Task: estimate the phonons at Γ and the response to a field (r²SCAN+rVV10) result for monoclinic Cd₄SiSe₆ (space group Cc).
Answer: static permittivity, as AMSET was given it 11.6 and polar phonon's effective energy 18 meV

Q: What does phonons at Γ and the response to a field (r²SCAN) give for orthorhombic CdSiAsP (space group I2₁2₁2₁)?
A: The static permittivity, as AMSET was given it is 12.9 and the polar phonon's effective energy is 32 meV.

Q: What does phonons at Γ and the response to a field (r²SCAN) give for Ag2CdSiTe4 (space group I-42m)?
A: The static permittivity, as AMSET was given it is 11.9 and the polar phonon's effective energy is 17 meV.

Q: What does phonons at Γ and the response to a field (r²SCAN) give for monoclinic Na₂ZnSiO₄ (space group Pc)?
A: The static permittivity, as AMSET was given it is 5.8 and the polar phonon's effective energy is 61 meV.

Task: estimate the phonons at Γ and the response to a field (r²SCAN) result for HgZn2Se3 (space group Cc).
Answer: static permittivity, as AMSET was given it 13.3 and polar phonon's effective energy 19 meV

Task: estimate the phonons at Γ and the response to a field (r²SCAN+rVV10) result for trigonal MgHgSeS (space group P3m1) (temperature: 900, carriers: holes, doping: 19).
Answer: static permittivity, as AMSET was given it 12.0 and polar phonon's effective energy 22 meV

Q: What does phonons at Γ and the response to a field (r²SCAN+rVV10) give for rhombohedral Cu₂SnBr₆ (space group R-3)?
A: The static permittivity, as AMSET was given it is 8.6 and the polar phonon's effective energy is 16 meV.

Q: What does phonons at Γ and the response to a field (r²SCAN+rVV10) give for Mg3ZnS4 (space group P-43m)?
A: The static permittivity, as AMSET was given it is 6.8 and the polar phonon's effective energy is 50 meV.

Q: What does phonons at Γ and the response to a field (r²SCAN) give for monoclinic ZnIn₂GeN₄ (space group Pc) (temperature: 600, bands: hse06, carriers: holes, doping: 19)?
A: The static permittivity, as AMSET was given it is 11.9 and the polar phonon's effective energy is 73 meV.

Q: What does phonons at Γ and the response to a field (r²SCAN) give for rhombohedral CdGa₄As₄Se (space group R3m)?
A: The static permittivity, as AMSET was given it is 13.4 and the polar phonon's effective energy is 30 meV.

Task: estimate the phonons at Γ and the response to a field (r²SCAN+rVV10) result for tetragonal Al₂GeS (space group I-42d).
Answer: static permittivity, as AMSET was given it 12.1 and polar phonon's effective energy 48 meV

Q: What does phonons at Γ and the response to a field (r²SCAN) give for trigonal Li₂SrSiO₄ (space group P3₁21)?
A: The static permittivity, as AMSET was given it is 7.9 and the polar phonon's effective energy is 62 meV.